DFT results

formula & symmetry & system & theory & remark & result \\
\hline
substitutional N at the O site in amorphous InGaZnO$_{4}$ & - & in place of O that had bonds to Ga (1.90 Å), Zn (2.13 Å) and In (2.18 and 2.25 Å), n-type limit (E$_{F}$ at CBM), ½N$_{2}$ and ½O$_{2}$ reservoirs & HSE06 (relaxed in HSE06) & a learned potential made the glass; not checked against measurements, and a related check on crystals missed; one site in one model & E$_{form}$, charge state +1 5.77 eV; E$_{form}$, charge state 0 4.81 eV; E$_{form}$, charge state -1 3.77 eV \\
Pca2₁ Hf$_{0.5}$Zr$_{0.5}$O$_{2}$ with 12.5% Ti on the cation sites & - & coherently strained (111) film, 0% biaxial, disorder represented by one Hf$_{14}$Zr$_{14}$Ti$_{4}$O$_{64}$ quasirandom cell, single ferroelectric domain, 1-axis long, 3-axis parallel to the fluorite-referenced polarization & r2SCAN+rVV10 & not checked against measurements & elastic stiffness coefficient c11 (Voigt notation) 295 GPa; elastic stiffness coefficient c22 (Voigt notation) 378 GPa; elastic stiffness coefficient c33 (Voigt notation) 368 GPa; elastic stiffness coefficient c23 (Voigt notation) 110 GPa; elastic stiffness coefficient c13 (Voigt notation) 65 GPa; elastic stiffness coefficient c12 (Voigt notation) 103 GPa \\
hafnium zirconium oxide HfZrO$_{4}$ & Pc, No. 7 & defect pair of an oxygen vacancy and an oxygen vacancy, polar orthorhombic phase, Hf and Zr in alternate (001) planes, charge -1, spin 1/2, on the O site with 2 Hf and 2 Zr at a mean 2.19 Å and the O site with 2 Hf and 2 Zr at a mean 2.19 Å, about C1 symmetry, nucleus: Hf with 5 O at 2.03 to 2.21 Å, 3.31 Å from the atom with the most spin & DD-PBE0 on HSE06 geometries & this charge is never the stable one & Voronoi spin population of the atom 0.067 electrons \\
glassy SiO$_{2}$ & - & reaction Si-O + HCl → Si-Cl + H-O of one molecule with one Si-O bond, at one 1.63 Å bond picked for a low product, with the attacked Si bonded to 4 O, and the leaving O to 2 Si at an angle of 143° to the bond, before the molecule comes & r2SCAN+rVV10 & a learned potential made the glass & net Bader charge of the silicon atom under attack 3.27 e; Bader effective charge of the departing O atom -1.62 e \\
the gas-phase dissociative electron attachment e⁻ + CH3CHF → CHF + CH3⁻ & - & parent molecule: 1-fluoroethyl radical & CCSD(T)//ωB97X-D3(BJ) & not checked against measurements & thermodynamic energy threshold E$_{thr}$ at 0 K 3.64 eV \\
otherwise H-covered Si(110) & - & reaction SiH3CH3(g) → SiH2CH3* + H* (dissociative adsorption; SiH2CH3 goes to the Ge atom and H to the Si atom) at two bonded surface atoms (bare Si and bare Ge), 1.25 nm² cell & transition-state theory on HSE06-D3(BJ)//r2SCAN+rVV10 with a CCSD(T) cluster correction & r2SCAN+rVV10 missed its lab check on barriers & log10 of the surface reaction rate constant in s⁻¹, starting from the adsorbed state, at 800 °C 9.7; log10 of the surface reaction rate constant in s⁻¹, starting from the adsorbed state, at 1000 °C 10.1 \\
amorphous In-Ga-Zn oxide (In:Ga:Zn = 1:3:6) & - & O atom (neighbours Ga at 1.85 Å (which has 3 O), Ga at 1.88 Å (4 O), Zn at 1.98 Å (5 O); 2.97 Å from the defect) at an O vacancy (charge +1; the missing O was bonded to 1 In, 1 Ga and 1 Zn; nearest metals Ga at 2.1 Å, In at 2.1 Å, Zn at 2.5 Å, Zn at 3.2 Å and Ga at 3.4 Å) & LAK on r2SCAN geometries & a learned potential made the glass; this form is never the stable one in HSE06 & integrated s spin density within the atom's PAW sphere 0.008 electrons; p spin population ρ$_{p}$ inside the atom's PAW sphere 0.059 electrons \\
amorphous Ga-Zn oxide (Ga:Zn = 5:1) & - & Ga atom (neighbours O at 1.87, 1.89, 1.89 and 1.96 Å; H at 1.74 Å; nearest metal Ga at 2.87 Å; 1.74 Å from the defect) at an O vacancy holding one H (charge 0; as H on metal; the missing O was bonded to 3 Ga; nearest metals Ga at 1.6 Å, Ga at 1.8 Å, Ga at 2.3 Å, Ga at 3.4 Å and Ga at 3.5 Å) & LAK on r2SCAN geometries & a learned potential made the glass; this form is never the stable one in HSE06 & integrated s spin density within the atom's PAW sphere 0.010 electrons; p spin population ρ$_{p}$ inside the atom's PAW sphere 0.012 electrons; local d spin magnetization in the PAW sphere 0.005 electrons \\
monoclinic HfO$_{2}$ & - & interstitial sodium & DD-RSH-CAM & this charge state isn't settled & nearest-neighbour Na–O distance, charge state -1 2.03 angstrom \\
elementary step CHOH* + * → HCO* + H* on Mo(110) & - & - & optB88-vdW//rev-vdW-DF2 & the same calculation in rev-vdW-DF2 missed its lab check & energy barrier for the surface reaction from the adsorbed initial state 0.67 eV \\
hydroxylated α-Al2O3(0001), with 5.1 terminal OH and 5.1 bridging OH per nm² & - & band of the O-H stretch of OH bonded to three Al (7 modes per cell), 1.4 nm² cell & rev-vdW-DF2 & such values missed their lab check in r2SCAN+rVV10 & intensity-weighted band centre (harmonic) 3495 cm-1 \\
interstitial Se atom located within the sheet of suspended single-layer Janus 2H-WSSe & - & - & r2SCAN+rVV10 & the same atoms are lower as another defect; not checked against measurements & binding energy of the free neutral atom to the sheet (positive if bound) -4.21 eV \\
two-atom system of uncharged H and Ti in free space & - & lowest-lying state found, unrestricted orbitals & scalar-relativistic PBE0 & unlike r2SCAN's & net unpaired electron count at an internuclear distance of 0.6 Å 1; net unpaired electron count at an internuclear distance of 0.9 Å 1; net unpaired electron count at an internuclear distance of 1 Å 1 \\
rocksalt (RS) Al$_{0.75}$Sc$_{0.25}$N supercell with 18.8 substitutional Mg atoms per 100 cation sites and 6.25 compensating vacancies per 100 N sites & - & fully relaxed, single Al$_{27}$Sc$_{12}$Mg$_{9}$N$_{45}$ SQS & HSE06 on r2SCAN+rVV10 geometries & the same calculation in r2SCAN+rVV10 missed its lab check & E − E$_{wz}$ -9.5 meV per formula unit \\
amorphous In-Ga-Zn oxide (In:Ga:Zn = 1:1:2) & - & O atom (bonded to 1 In and 3 Zn; 3.58 Å from the defect) at interstitial H (charge -1; as H on metal; nearest metals Zn at 1.7 Å, In at 1.9 Å, Zn at 2.3 Å, Zn at 2.9 Å and Ga at 3.1 Å) & r2SCAN & not checked against measurements; a learned potential made the glass; usually not the lowest form at this charge; includes a lasting rearrangement of the glass; without the cell's charged background, about 0.2 eV higher per unit of positive charge; with the core hole its sign may differ & initial-state O 1s core-level binding energy shift relative to the O average in the defect-free film -0.32 eV; defect-induced initial-state shift in the O 1s binding energy of the same atom 0.11 eV \\
clean (0001) surface of β-Si$_{3}$N$_{4}$ & - & surface Si atom (bonded to 3 N; level with the adsorbate-free surface's top heavy atom) beside adsorbed atomic O, areal coverage of 0.67 per square nanometer & r2SCAN ΔSCF on r2SCAN+rVV10 geometries & its lab check passed, but had no case like this; the surface is metastable, as it has a lower form; a bond of the surface opens & BE(Si 2p3/2) relative to E$_{vac}$ of the surface prior to adsorption (single-line experimental calibration) 106.71 eV; Si 2p3/2 core-level shift with respect to the substrate line -0.10 eV; Si 2p3/2 initial-state shift vs. the substrate line -0.01 eV; final-state (screening) contribution to the Si 2p3/2 binding energy shift from the substrate line -0.09 eV \\
Si(111), with one H on each top Si atom & - & etch step (*Si)SiF3 + HF(g) + H2O(g) → *SiH + H2O(g) + SiF4(g) (HF breaking the last Si-Si back bond, with H2O as the proton's relay; once the site has reacted with 2 HF), 1.15 nm² cell & r2SCAN+rVV10 & this method missed its lab check on barriers; a lower path may exist & barrier height measured from the adsorbed state 1.19 eV; energy of the TS referenced to the separated reactants 0.38 eV; reverse activation barrier relative to the adsorbed products 1.91 eV; highest overall barrier between any state and a later state, with the desorption step counted 1.19 eV \\
amorphous In-Ga-Zn-O (In:Ga:Zn = 4:1:1) & - & In atom (bonded to 5 O; 3.90 Å from the defect) at an O vacancy (charge +2; the missing O was bonded to 3 In and 1 Zn; nearest metals In at 2.4 Å, In at 2.6 Å, Zn at 2.6 Å, In at 2.7 Å and In at 3.3 Å) & r2SCAN & such values missed their lab check, which had only other elements; a learned potential made the glass; the sign means little, as η is near 1 & ¹¹⁵In NQCC (C_Q) -144 MHz; EFG asymmetry parameter η 0.90 \\
CH$_{2}$NCH$_{2}$ adsorbed on the Si-terminated NiSi$_{2}$(111) surface & - & - & rev-vdW-DF2 & - & minimum adsorbate–surface C–Si distance 1.97 angstrom; minimum adsorbate–surface N–Si distance 1.88 angstrom; minimum adsorbate–surface N–Ni distance 2.13 angstrom; intramolecular C–H bond length of the adsorbed species 1.10 angstrom; intramolecular C–N bond length of the adsorbed species 1.48 angstrom \\
gas-phase ion-pair formation e⁻ + Ir(MeCp)(C2H4)2 → Ir(C2H4)2⁺ + MeCp⁻ + e⁻ & - & - & r2SCAN-D4//ωB97X-D3(BJ) & not checked against measurements; a ground state's spin is unsure & thermodynamic energy threshold E$_{thr}$ at 0 K 9.51 eV \\
aqueous conversion of [Ag(C2H3O2)(H2O)2] (distorted T-shaped, singlet, ligand bound by 1 carboxyl O) to [Ag(C2H3O2)(H2O)] (linear, singlet, ligand bound by 1 carboxyl O) & - & balanced by liquid water; ligand, in any protonation state: acetate & PBE0-D3(BJ)/SMD//B3LYP-D4 with no outer waters & not checked against measurements & standard free energy change ΔG° at 25 °C -9.7 kJ mol⁻¹ \\
elementary step CHNH$_{2}$* + * → CHNH* + H* on Rh(111) & - & - & harmonic transition-state theory on optB88-vdW//rev-vdW-DF2 & the same calculation in rev-vdW-DF2 missed its lab check on barriers & 200 °C forward rate constant, log10(k/s⁻¹) 4.7; 300 °C forward rate constant, log10(k/s⁻¹) 6.2; 400 °C forward rate constant, log10(k/s⁻¹) 7.4; log10 k$_{b}$ (s⁻¹ per site, unit coverages) at 300 °C 4.5 \\
amorphous In-Ga-Zn-O (In:Ga:Zn = 3:1:2) & - & O atom (bonded to 3 In and 1 Zn; 3.57 Å from the defect) at interstitial H (charge -1; as H on metal; nearest metals In at 1.8 Å, Ga at 2.2 Å, Zn at 2.3 Å, In at 3.1 Å and In at 3.3 Å) & r2SCAN & not checked against measurements; a learned potential made the glass; usually not the lowest form at this charge; without the cell's charged background, about 0.2 eV higher per unit of positive charge; with the core hole its sign may differ & initial-state O 1s core-level binding energy shift relative to the O average in the defect-free film 0.10 eV; defect-induced initial-state shift in the O 1s binding energy of the same atom -0.02 eV \\
anatase TiO$_{2}$ supercell of 8 formula units with 2 Ti replaced by Al and 1 O vacancy & - & lowest arrangement found, (001) film at +2% biaxial strain, space group P-1, the ideal anatase cell's axes a ≤ b, single domain at 0 K and fixed strain & LDA & the same calculation in r2SCAN+rVV10 missed its lab check & minimum principal static relative permittivity 14.3; middle eigenvalue of ε$_{static}$ 19.9; static relative permittivity ε$_{r}$ (maximum principal value) 25.1 \\